DFT results

Al2Ga3Sb5 [R3m] | PBEsol | volume 28.8 Å3/atom
GaIn4As5 [R3m] | revPBE | volume 29.7 Å3/atom
Na2CoCrO4 [P-3m1] | PBE | net spin moment 0.38 μ_B/atom
B4PN3 [P-43m] | PBE | hole eff. mass (directional harmonic avg.) 0.428 m_e | shear modulus (VRH average) 261.2 GPa | VRH Young's modulus 596.6 GPa | c11 566.2 GPa | c12 133.4 GPa
NiCo2VSi2 [P21/m] | SevenNet-l3i5 (machine-learned potential) | volume 11.5 Å3/atom
delafossite copper scandium oxide [R-3m] | PBE (remark: without LO-TO splitting) | highest optical phonon frequency at Γ 666 cm⁻¹
TiAl2 [Fm-3m], on the lattice of PtAl2 | PET-OMat-S (machine-learned potential) (remark: without LO-TO splitting) | highest optical phonon frequency at Γ 384 cm⁻¹
Mg3Gd8Co [P63mc] | PBE+U | volume 28.9 Å3/atom